Ba<sub>4</sub>Se<sub>3</sub>Br (#139)
functional: r²SCAN+rVV10
Ba 5p PDOS per atom integrated over occupied states: 6.0
Ba 5p-band center vs. E<sub>F</sub> (occupied states): -14.79 eV
Se 4p PDOS per atom integrated over occupied states: 5.4
Se 4p-band center vs. E<sub>F</sub> (occupied states): -3.69 eV
Br 4p PDOS per atom integrated over occupied states: 5.7
Br 4p-band center vs. E<sub>F</sub> (occupied states): -6.39 eV

C<sub>14</sub>H<sub>8</sub>N<sub>2</sub>O<sub>4</sub> (#7)
functional: r²SCAN+rVV10
N 2p PDOS per atom integrated over occupied states: 2.7
DOS-weighted average of E − E<sub>VBM</sub> over occupied N 2p states: -6.76 eV

SrIn<sub>2</sub>Bi (#123)
functional: r²SCAN+rVV10
In 5s PDOS per atom integrated over occupied states: 1.5
In 5s-band center vs. E<sub>F</sub> (occupied states): -4.90 eV
In 5p PDOS per atom integrated over occupied states: 1.9
In 5p-band center vs. E<sub>F</sub> (occupied states): -2.72 eV
Bi 6s PDOS per atom integrated over occupied states: 1.8
Bi 6s-band center vs. E<sub>F</sub> (occupied states): -10.85 eV

SnCO<sub>3</sub> (#62)
functional: r2SCAN
O 2p PDOS per atom integrated over occupied states: 4.7
DOS-weighted average of E − E<sub>VBM</sub> over occupied O 2p states: -4.23 eV

CaIn<sub>5</sub> (#71)
functional: r2SCAN
In 5s PDOS per atom integrated over occupied states: 1.3
In 5s-band center vs. E<sub>F</sub> (occupied states): -5.02 eV
In 5p PDOS per atom integrated over occupied states: 2.0
In 5p-band center vs. E<sub>F</sub> (occupied states): -3.08 eV

Am<sub>6</sub>WO<sub>12</sub> (#148)
functional: r2SCAN
Am 6d PDOS per atom integrated over occupied states: 1.1
DOS-weighted average of E − E<sub>VBM</sub> over occupied Am 6d states: -4.89 eV
Am 5f PDOS per atom integrated over occupied states: 6.3
DOS-weighted average of E − E<sub>VBM</sub> over occupied Am 5f states: -0.93 eV
W 5d PDOS per atom integrated over occupied states: 3.1
DOS-weighted average of E − E<sub>VBM</sub> over occupied W 5d states: -6.62 eV

NaYSi<sub>2</sub>O<sub>6</sub> (#14)
functional: r2SCAN
Y 4d PDOS per atom integrated over occupied states: 1.1
DOS-weighted average of E − E<sub>VBM</sub> over occupied Y 4d states: -2.39 eV
Si 3p PDOS per atom integrated over occupied states: 0.9
DOS-weighted average of E − E<sub>VBM</sub> over occupied Si 3p states: -3.93 eV
O 2p PDOS per atom integrated over occupied states: 5.1
DOS-weighted average of E − E<sub>VBM</sub> over occupied O 2p states: -2.11 eV

SrHgO<sub>2</sub> (#166)
functional: r2SCAN
Hg 5d PDOS per atom integrated over occupied states: 9.6
DOS-weighted average of E − E<sub>VBM</sub> over occupied Hg 5d states: -6.11 eV
O 2p PDOS per atom integrated over occupied states: 5.2
DOS-weighted average of E − E<sub>VBM</sub> over occupied O 2p states: -1.43 eV